DFT results

compound; case; method; remark; transition-state energy relative to the isolated neutral passivated site and gas-phase H2 [eV]
near-interface As dangling bond with two As-Ga back bonds in Al2O3/As-terminated GaAs(001); 0.7 Å into the GaAs from interface 1, the upper As-terminated (001) face of GaAs against Al2O3, total charge 0, reaction: As-H + H′2 → As-H′ + HH′; RPBE; "one path at one site in one model; an end point may not be fully relaxed; more than one step, with one saddle converged; not checked against measurements"; 1.53